DFT results

Q: What does r²SCAN give for VCrB (Cmcm)?
A: The maximum local spin magnetic moment μ_spin within a sphere is 1.85 μB.

Task: estimate the r²SCAN result for Gd2RhAu (Amm2).
Answer: μ_0M_s 1.87 T and degree of spin polarisation at the Fermi energy 7 %